Relaxed structures from a DFT study of TiCp2Cl2 adsorbed on α-cristobalite SiO2(101) with 4.9 single silanols per nm²

They can include metastable forms and reference structures, such as a clean host or a free molecule. Learned potentials proposed many of the starting structures, and made any amorphous part.

A slab (C10Cl2H26O64Si32Ti), relaxed in r2SCAN+rVV10 with the first 40 atoms held:
135
Lattice="12.8567 0 0 -2.0524 12.6918 0 0 0 29" pbc="T T F"
H 7.08 2.814 5
H 3.353 5.987 5
H -0.375 9.16 5
H 8.755 12.333 5
H 1.73 0.184 5.474
H 10.859 3.357 5.474
H 7.132 6.53 5.474
H 3.405 9.703 5.474
O 5.86 1.102 6.332
O 2.133 4.275 6.332
O 11.262 7.448 6.332
O 7.535 10.621 6.332
Si 6.589 2.542 6.355
Si 2.862 5.715 6.355
Si -0.866 8.888 6.355
Si 8.264 12.061 6.355
Si 2.254 0.294 6.843
O 9.267 0.518 6.773
Si 11.383 3.467 6.843
O 5.539 3.691 6.773
Si 7.656 6.64 6.843
O 1.812 6.864 6.773
Si 3.929 9.813 6.843
O 10.941 10.037 6.773
O 0 2.816 6.898
O 9.129 5.989 6.898
O 5.402 9.162 6.898
O 1.675 12.335 6.898
Si 5.232 0.017 7.345
O 2.383 1.84 7.29
Si 1.505 3.19 7.345
O 11.512 5.013 7.29
Si 10.634 6.363 7.345
O 7.785 8.186 7.29
Si 6.907 9.536 7.345
O 4.058 11.358 7.29
O 7.806 2.577 7.414
O 4.078 5.75 7.414
O 0.351 8.923 7.414
O 9.48 12.096 7.414
Si 10.778 11.239 7.847
Si 9.107 1.721 7.852
O 10.408 2.676 7.862
Si 5.377 4.891 7.855
O 6.679 5.848 7.863
Si 1.648 8.066 7.853
O 2.954 9.016 7.866
O -0.774 12.191 7.866
O 5.269 0.638 8.831
O 1.539 3.825 8.826
O 10.67 7.007 8.821
O 6.906 10.153 8.84
O 10.562 10.664 9.341
O 8.933 1.154 9.352
O 5.19 4.314 9.353
O 1.422 7.512 9.354
O 0.108 2.126 10.225
O 9.195 5.331 10.202
O 1.767 11.642 10.226
Si 4.609 0.369 10.276
Si 0.878 3.551 10.266
Si 9.992 6.739 10.252
O 5.473 8.509 10.31
Si 6.262 9.924 10.302
O 3.58 1.573 10.6
O -0.157 4.743 10.605
O 8.976 7.945 10.594
O 5.269 11.142 10.662
Si 9.414 1.373 10.884
Si 5.66 4.513 10.892
Si 1.909 7.672 10.888
Si 11.066 10.851 10.864
O 10.883 0.751 11.129
O 7.14 3.916 11.128
O 3.378 7.041 11.067
O -0.325 10.21 11.066
O 9.538 2.942 11.26
O 5.759 6.076 11.283
O 2.02 9.222 11.344
O -1.659 12.407 11.279
O 5.754 0.386 11.413
Si 12.432 1.107 11.374
O 2.033 3.562 11.399
Si 8.684 4.306 11.358
O 11.146 6.737 11.386
Si 4.904 7.443 11.398
O 7.446 9.92 11.409
Si 1.213 10.623 11.36
Si 3.356 2.696 11.749
Si 8.765 9.058 11.748
O 8.36 0.615 11.833
O 4.621 3.7 11.83
Si -0.397 5.863 11.75
O 0.871 6.864 11.834
O 10.035 10.064 11.835
Si 5.061 12.281 11.807
O 1.416 11.431 12.75
O -0.197 1.804 12.83
O 8.902 5.034 12.805
O 4.962 8.069 12.89
H 0.701 1.747 13.187
O 3.021 1.958 13.163
H 9.798 4.98 13.167
O -0.75 5.137 13.164
H 8.663 7.374 13.212
O 8.539 8.332 13.188
H 5.809 8.354 13.246
H 3.416 1.085 13.288
H -0.412 4.244 13.3
O 4.97 11.658 13.292
H -1.307 8.74 13.445
H 4.192 11.155 13.543
H 1.465 10.996 13.628
H -0.877 11.661 13.754
H 1.202 8.157 14.181
C -0.999 8.336 14.398
H 9.824 10.266 14.515
C 0.318 8.017 14.781
C -1.264 11.582 14.759
C 10.46 10.847 15.162
C 11.003 8.018 15.492
H 9.932 8.136 15.51
Cl 1.75 10.495 15.611
H 2.212 0.141 15.936
C -0.724 12.217 15.909
C 0.294 7.544 16.108
Ti -0.482 9.82 16.163
C -1.052 7.524 16.537
C 10.341 10.965 16.564
H 1.154 7.293 16.707
C -1.497 11.844 17.015
H 9.599 10.486 17.184
H 11.461 7.238 17.517
H -1.312 12.118 18.039
Cl -0.078 9.642 18.428

A slab (C10Cl2H26O64Si32Ti), relaxed in r2SCAN+rVV10 with the first 40 atoms held:
135
Lattice="12.8567 0 0 -2.0524 12.6918 0 0 0 29" pbc="T T F"
H 7.08 2.814 5
H 3.353 5.987 5
H -0.375 9.16 5
H 8.755 12.333 5
H 1.73 0.184 5.474
H 10.859 3.357 5.474
H 7.132 6.53 5.474
H 3.405 9.703 5.474
O 5.86 1.102 6.332
O 2.133 4.275 6.332
O 11.262 7.448 6.332
O 7.535 10.621 6.332
Si 6.589 2.542 6.355
Si 2.862 5.715 6.355
Si -0.866 8.888 6.355
Si 8.264 12.061 6.355
Si 2.254 0.294 6.843
O 9.267 0.518 6.773
Si 11.383 3.467 6.843
O 5.539 3.691 6.773
Si 7.656 6.64 6.843
O 1.812 6.864 6.773
Si 3.929 9.813 6.843
O 10.941 10.037 6.773
O 0 2.816 6.898
O 9.129 5.989 6.898
O 5.402 9.162 6.898
O 1.675 12.335 6.898
Si 5.232 0.017 7.345
O 2.383 1.84 7.29
Si 1.505 3.19 7.345
O 11.512 5.013 7.29
Si 10.634 6.363 7.345
O 7.785 8.186 7.29
Si 6.907 9.536 7.345
O 4.058 11.358 7.29
O 7.806 2.577 7.414
O 4.078 5.75 7.414
O 0.351 8.923 7.414
O 9.48 12.096 7.414
Si 5.376 4.893 7.846
Si 9.103 1.72 7.853
O 10.41 2.67 7.866
O 6.681 5.844 7.866
Si 1.653 8.067 7.852
O 2.954 9.022 7.862
Si 10.779 11.237 7.855
O -0.775 12.193 7.863
O 5.272 0.659 8.821
O 1.506 3.806 8.84
O 10.668 6.979 8.834
O 6.94 10.172 8.826
O 5.15 4.318 9.339
O 8.875 1.17 9.355
O 1.477 7.504 9.354
O 10.588 10.662 9.353
O 9.232 5.278 10.232
O 5.531 8.45 10.219
O 1.755 11.658 10.193
Si 4.595 0.378 10.25
O 0.081 2.145 10.298
Si 0.863 3.564 10.301
Si 10.015 6.7 10.28
Si 6.285 9.884 10.266
O 3.571 1.577 10.592
O 8.982 7.9 10.61
O 5.236 11.061 10.614
O -0.136 4.775 10.668
Si 9.363 1.318 10.89
Si 5.661 4.492 10.86
Si 1.962 7.712 10.886
Si 11.062 10.851 10.892
O 7.127 3.848 11.045
O 10.835 0.693 11.061
O 3.435 7.094 11.121
O -0.311 10.257 11.117
O 5.792 6.043 11.29
O 2.081 9.276 11.278
O -1.699 12.411 11.296
O 5.749 0.378 11.384
Si 12.361 1.091 11.393
O 9.465 2.863 11.368
O 2.045 3.555 11.409
Si 8.659 4.266 11.364
O 11.164 6.719 11.413
Si 4.984 7.441 11.371
O 7.443 9.902 11.394
Si 1.232 10.645 11.355
Si 3.365 2.691 11.746
O 8.333 0.49 11.826
O 4.635 3.696 11.831
Si -0.337 5.92 11.809
O 0.914 6.94 11.831
Si 8.761 9.029 11.751
O 10.03 10.028 11.83
Si 5.005 12.191 11.752
O 8.836 5.085 12.75
O 5.212 8.144 12.825
O 1.443 11.388 12.796
O 12.419 1.732 12.881
H 3.244 0.998 13.194
H 0.413 2.002 13.24
O 3.146 1.96 13.185
H 6.113 8.099 13.176
O 8.418 8.299 13.167
H 2.336 11.331 13.164
O 4.649 11.473 13.169
O -0.427 5.301 13.297
H 8.802 7.422 13.293
H 4.978 10.577 13.305
H 6.141 2.409 13.393
H 11.668 4.768 13.537
H 8.883 4.664 13.635
H 6.454 5.275 13.764
H 8.687 1.926 14.079
C 6.483 1.985 14.325
H 4.359 3.804 14.554
C 7.819 1.72 14.681
C 6.09 5.175 14.775
C 4.99 4.4 15.193
C 5.66 1.586 15.416
H 4.584 1.651 15.453
Cl 9.163 4.204 15.631
C 6.631 5.817 15.922
H 7.494 6.462 15.937
C 7.835 1.193 15.988
Ti 6.955 3.425 16.139
C 6.498 1.088 16.431
H 8.714 0.96 16.567
C 4.895 4.5 16.598
C 5.895 5.405 17.039
H 4.185 3.987 17.228
H 6.181 0.747 17.402
H 6.094 5.673 18.062
Cl 7.339 3.184 18.401
